When FeMnTe2 in Pccm (double counting: following, kelvin: 600) is calculated with PBEsol+DMFT at 600 K, paramagnetic, the paramagnetic DFT+DMFT gap is 1.2 eV, the largest dynamically screened local magnetic moment along a single axis in the paramagnetic phase (DMFT) is 4.7 μB and the maximum root-mean-square z component of the instantaneous local moment in DMFT is 4.70 μB.

When GaCrO3 in R-3 (double counting: following, kelvin: 600) is calculated with PBEsol+DMFT at 600 K, paramagnetic, the paramagnetic DFT+DMFT gap is 2.9 eV, the largest dynamically screened local magnetic moment along a single axis in the paramagnetic phase (DMFT) is 2.9 μB and the maximum root-mean-square z component of the instantaneous local moment in DMFT is 3.07 μB.

We ran PBEsol+DMFT at 600 K, paramagnetic on MnZnSi2As4 in I-4 (double counting: following, kelvin: 600) and found that its paramagnetic DFT+DMFT gap is 1.1 eV, its largest dynamically screened local magnetic moment along a single axis in the paramagnetic phase (DMFT) is 4.7 μB and its maximum root-mean-square z component of the instantaneous local moment in DMFT is 4.72 μB.

We ran PBEsol+DMFT at 600 K, paramagnetic on Ac2NiTcO6 in P21/c (double counting: following, kelvin: 600) and found that its paramagnetic DFT+DMFT gap is 1.0 eV, its largest dynamically screened local magnetic moment along a single axis in the paramagnetic phase (DMFT) is 2.6 μB and its maximum root-mean-square z component of the instantaneous local moment in DMFT is 2.84 μB.

When CoAcO3 in Imma (double counting: following, kelvin: 600) is calculated with PBEsol+DMFT at 600 K, paramagnetic, the paramagnetic DFT+DMFT gap is 0.0 eV, the largest dynamically screened local magnetic moment along a single axis in the paramagnetic phase (DMFT) is 2.3 μB and the maximum root-mean-square z component of the instantaneous local moment in DMFT is 2.59 μB.

When MnNaS2 in C2/m (kelvin: 600) is calculated with PBEsol+DMFT at 600 K, paramagnetic, the paramagnetic DFT+DMFT gap is 0.7 eV, the largest dynamically screened local magnetic moment along a single axis in the paramagnetic phase (DMFT) is 4.1 μB and the maximum root-mean-square z component of the instantaneous local moment in DMFT is 4.16 μB.

When Ti3Mn3O8 in P2/c (double counting: following, kelvin: 600) is calculated with PBEsol+DMFT at 600 K, paramagnetic, the paramagnetic DFT+DMFT gap is 1.1 eV, the largest dynamically screened local magnetic moment along a single axis in the paramagnetic phase (DMFT) is 4.8 μB and the maximum root-mean-square z component of the instantaneous local moment in DMFT is 4.84 μB.

When MoFeBa2O6 in I4/mmm (double counting: following, kelvin: 600) is calculated with PBEsol+DMFT at 600 K, paramagnetic, the paramagnetic DFT+DMFT gap is 0.8 eV, the largest dynamically screened local magnetic moment along a single axis in the paramagnetic phase (DMFT) is 3.8 μB and the maximum root-mean-square z component of the instantaneous local moment in DMFT is 3.87 μB.

We ran PBEsol+DMFT at 600 K, paramagnetic on Li2CoSiO4 in Pmn21 (double counting: following, kelvin: 600) and found that its paramagnetic DFT+DMFT gap is 5.5 eV, its largest dynamically screened local magnetic moment along a single axis in the paramagnetic phase (DMFT) is 2.9 μB and its maximum root-mean-square z component of the instantaneous local moment in DMFT is 2.89 μB.

When FeBaTeO6 in C2 (double counting: following, kelvin: 600) is calculated with PBEsol+DMFT at 600 K, paramagnetic, the paramagnetic DFT+DMFT gap is 0.8 eV, the largest dynamically screened local magnetic moment along a single axis in the paramagnetic phase (DMFT) is 3.9 μB and the maximum root-mean-square z component of the instantaneous local moment in DMFT is 3.99 μB.

When CoMg4O5 in I4/m (double counting: following, kelvin: 600) is calculated with PBEsol+DMFT at 600 K, paramagnetic, the paramagnetic DFT+DMFT gap is 5.0 eV, the largest dynamically screened local magnetic moment along a single axis in the paramagnetic phase (DMFT) is 2.9 μB and the maximum root-mean-square z component of the instantaneous local moment in DMFT is 2.90 μB.

We ran PBEsol+DMFT at 600 K, paramagnetic on NiPCl8 in F-43m (double counting: following, kelvin: 600) and found that its paramagnetic DFT+DMFT gap is 1.7 eV, its largest dynamically screened local magnetic moment along a single axis in the paramagnetic phase (DMFT) is 2.6 μB and its maximum root-mean-square z component of the instantaneous local moment in DMFT is 2.64 μB.